Simulation summary

According to PBEsol on r²SCAN geometries, Pt dissolved in tetragonal Al3Ru2 (No. 139) (chemical potentials bounded by the elemental phases or spontaneous vacancy formation, competing compounds not considered) (remark: the same calculation in r2SCAN missed its lab check; this route is in doubt) has an equilibrium activation energy for diffusion by the Ru vacancy mechanism, relative to its most stable site (Ru-rich limit) of 5.62 eV, an activation energy for Al-vacancy-mediated diffusion at equilibrium under Ru-rich conditions, referenced to the most stable site of 3.95 eV, an activation energy for Ru-vacancy-mediated diffusion at equilibrium under Al-rich conditions, referenced to the most stable site of 3.94 eV and an equilibrium activation energy for diffusion by the Al vacancy mechanism, relative to its most stable site (Al-rich limit) of 7.86 eV.
According to PBEsol on r²SCAN geometries, Y dissolved in cubic ruthenium aluminide (No. 221) (chemical potentials bounded by the elemental phases or spontaneous vacancy formation, competing compounds not considered) (remark: the same calculation in r2SCAN missed its lab check; this route is in doubt) has an equilibrium activation energy for diffusion by the Ru vacancy mechanism, relative to its most stable site (Ru-rich limit) of 4.75 eV, an activation energy for Al-vacancy-mediated diffusion at equilibrium under Ru-rich conditions, referenced to the most stable site of 5.55 eV, an activation energy for Ru-vacancy-mediated diffusion at equilibrium under Al-rich conditions, referenced to the most stable site of 2.53 eV and an equilibrium activation energy for diffusion by the Al vacancy mechanism, relative to its most stable site (Al-rich limit) of 8.34 eV.